Computed values

Task: estimate the GGA-PBE result for ordered ScAl₀.₅Ga₀.₅O₃ (space group Cm, monoclinic) ((010) biaxial strain, ε = +2.4%).
Answer: energy difference ΔE with respect to the unstrained lattice 13.35 meV/atom and mean in-plane stress σ∥ (positive = tensile) 7.953 GPa

Task: estimate the PET-OMat-S (machine-learned potential) result for a two-dimensional crystal of vanadium disulfide (VS₂) (+0.75% uniaxial strain along the shortest lattice vector).
Answer: energy difference ΔE with respect to the unstrained lattice 0.413 meV/atom and in-plane uniaxial stress (+ tensile, − compressive) 0.585 N/m

Q: What does GGA-PBEsol give for Pb₄SnS₃Se₂ (space group I4mm, tetragonal) (+0.5% axial strain in the [100] direction)?
A: The energy difference ΔE with respect to the unstrained lattice is 0.114 meV/atom and the uniaxial stress (+ tensile, − compressive) is 0.300 GPa.

Q: What does r²SCAN give for Sr3HfTi2O9 (space group P4/mmm) (-1% biaxial strain in the (100) plane)?
A: The energy difference ΔE with respect to the unstrained lattice is 3.505 meV/atom and the mean in-plane stress σ∥ (positive = tensile) is -4.277 GPa.